DFT results

AuCuF6 in P21/c was studied in HISS (remark: doubtful), where its mh* (harmonic average over directions) equals 0.238 m₀.

Within r2SCAN+D3(BJ), a sheet of In3Ga3S2Te4 in Cm (3 layers) is found to have a mh* (harmonic average over directions) of 1.649 m₀.

monoclinic Tl2Cu2ZrS4 in C2/m, #12 was studied in DFT (r2SCAN) (remark: doubtful), where its mh* (harmonic average over directions) equals 0.955 m₀.

cubic K4I3Cl in Pm-3m, #221 was studied in DFT-LDA, where its mh* (harmonic average over directions) equals 0.880 m₀, its Voigt–Reuss–Hill shear modulus equals 7.95 GPa, its isotropic Young's modulus in the Voigt–Reuss–Hill (VRH) scheme equals 20.64 GPa, its largest normal-mode wavenumber at the simulation cell's Brillouin-zone center equals 144.2 cm^-1, its KCl–KI mixing energy (Fm-3m endmembers as reference) equals 39.42 meV atom⁻¹ and its Hill-averaged Poisson ratio equals 0.298.

Within DFT (PBEsol), orthorhombic Cd2Zn3S3Se2 in Imm2, #44 is found to have a mh* (harmonic average over directions) of 0.287 m₀, a Voigt–Reuss–Hill shear modulus of 24.30 GPa, an isotropic Young's modulus in the Voigt–Reuss–Hill (VRH) scheme of 64.94 GPa, a Hill-averaged Poisson ratio of 0.336 and a polycrystalline longitudinal sound velocity of 4.450 km s⁻¹.

Within HISS, monoclinic Li2MnTeO6 in C2, #5 (remark: doubtful) is found to have a mh* (harmonic average over directions) of 3.148 m₀.

Within DFT (r2SCAN), rhombohedral Y4Zr3O12 in R-3, #148 is found to have a mh* (harmonic average over directions) of 1.130 m₀.

Within DFT (PBEsol), orthorhombic CaPb4S5 in Immm, #71 is found to have a mh* (harmonic average over directions) of 0.202 m₀, a Voigt–Reuss–Hill shear modulus of 32.87 GPa, an isotropic Young's modulus in the Voigt–Reuss–Hill (VRH) scheme of 83.47 GPa, a Hill-averaged Poisson ratio of 0.270 and a polycrystalline longitudinal sound velocity of 3.917 km s⁻¹.

Within DFT (r2SCAN), Ac4Ag4O4SeS3 in I4mm is found to have a mh* (harmonic average over directions) of 0.563 m₀.

Within BEEF-vdW, tetragonal RaBe2P2 in I4/mmm, #139 is found to have a mh* (harmonic average over directions) of 0.249 m₀.

monoclinic CsNa2TaSeS3 in Cm, #8 was studied in mTASK, where its mh* (harmonic average over directions) equals 1.727 m₀.

trigonal Rb2KTa3O9 in P3m1, #156 was studied in DFT-LDA (remark: doubtful), where its mh* (harmonic average over directions) equals 1.393 m₀.